crystal	system	method	remark	result
Mn-for-Ni substitution at the Σ9 (221)[1-10] STGB of CsCl-type NiAl	one solute atom per 0.74 nm²	r²SCAN	not checked against measurements	segregation energy from a substitutional site in bulk NiAl (negative if bound) (most stable site) -0.57 eV
Ru substituting for Al at the coincidence interface of NiAl(110) with Ru(0001)	substituting on the most open Al site, one solute atom per 0.93 nm², matched at 8:15 surface cells, rotated by 30°, Ru strained by -0.2% and -2.2%	r²SCAN	not checked against measurements; an idealized interface, with no sites tried inside the Ru	segregation energy from a substitutional site in bulk NiAl (negative if bound) -0.18 eV
Ti substituting for Ni at the coincidence interface of NiAl(110) with Ta-terminated WC-type TaN(0001)	substituting on the most compressed Ni site, one solute atom per 1.51 nm², matched at 13:20 surface cells, rotated by 16.1°, TaN strained by 1.5% and -0.6%	r²SCAN	not checked against measurements; an idealized interface, with no sites tried inside the TaN	segregation energy from a substitutional site in bulk NiAl (negative if bound) 0.20 eV
Mo_Ni at the NiAl(110)/α-quartz SiO2(0001) coincidence interface with O-terminated SiO2	substituting for Ni 3.1 Å from the interface plane, one solute atom per 1.74 nm², matched at 15:8 surface cells, rotated by 30°, SiO2 strained by 2.9% and 0.8%	r²SCAN	not checked against measurements; an idealized interface, with no sites tried inside the SiO2; the partner has distorted	segregation energy from a substitutional site in bulk NiAl (negative if bound) -0.55 eV
Si substituting for Al at the coincidence interface of NiAl(110) with N-terminated wurtzite AlN(000-1)	substituting on the most open Al site, one solute atom per 0.93 nm², matched at 8:11 surface cells, rotated by 12.4°, AlN strained by 3.7% and -2.7%	r²SCAN	not checked against measurements; an idealized interface, with no sites tried inside the AlN	segregation energy from a substitutional site in bulk NiAl (negative if bound) 0.25 eV